First-principles data

compound	symmetry	case	functional	remark	result
PdNiAu6	I4/mmm	+2% biaxial strain in the (001) plane	DFT-LDA	-	electronic density of states near the Fermi level (within about 0.2 eV) 0.451 states/eV per atom
Ir2GeB2	I4/mmm	-	r²SCAN	-	electronic density of states near the Fermi level (within about 0.2 eV) 0.335 states/eV per atom
Sc3Sb2Se	Immm	-	HSE	-	electronic density of states near the Fermi level (within about 0.2 eV) 0.283 states/eV per atom; G_VRH 46.88 GPa; polycrystalline Young's modulus (Hill) 116.8 GPa; Poisson's ratio (Hill) 0.246; aggregate compressional wave velocity V_P 5.083 km s⁻¹; aggregate shear-wave velocity V_S 2.952 km s⁻¹
LaZr2Pb	Cmcm	-	GAM	-	electronic density of states near the Fermi level (within about 0.2 eV) 1.117 states/eV per atom
TiNbZn4	F-43m	-1.5% biaxial strain in the (001) plane	OFR2	-	electronic density of states near the Fermi level (within about 0.2 eV) 1.052 states/eV per atom
Nb5WCo4	P4/mmm	-0.75% uniaxial strain along [001]	r²SCAN	-	electronic density of states near the Fermi level (within about 0.2 eV) 1.017 states/eV per atom; elastic strain energy 0.566 meV/atom; uniaxial normal stress (compression negative) -2.048 GPa
Si2CSn	Pmm2	at 4.5 GPa	v2-sregTM	doubtful: the average over energy may be far from the value at the Fermi level itself, and can even change the other way	electronic density of states near the Fermi level (within about 0.2 eV) 0.403 states/eV per atom
LaPd4Ag	F-43m	-	SCAN	-	electronic density of states near the Fermi level (within about 0.2 eV) 0.765 states/eV per atom
LaYSbBi	R3m	-2% uniaxial strain along [11-20]	r²SCAN	-	electronic density of states near the Fermi level (within about 0.2 eV) 0.110 states/eV per atom; elastic strain energy 2.986 meV/atom; uniaxial normal stress (compression negative) -1.421 GPa
NbAg3	P4/nmm	on the lattice of HfAg3	MS-B86bl	-	electronic density of states near the Fermi level (within about 0.2 eV) 0.519 states/eV per atom
MoRh6Ga	P4/mmm	+2.4% uniaxial strain along [100]	optB88-vdW	-	electronic density of states near the Fermi level (within about 0.2 eV) 0.682 states/eV per atom
CoNi3	P-6m2	+0.5% biaxial strain in the (0001) plane	GGA-PBEsol	doubtful: the average over energy may be far from the value at the Fermi level itself, and can even change the other way	electronic density of states near the Fermi level (within about 0.2 eV) 1.414 states/eV per atom